{"formula": "diamond cubic Sn", "xc": "DFT (PBEsol)", "bulk elastic modulus [GPa]": 42, "experiment": "bulk modulus 42.6 GPa (α (diamond cubic))"}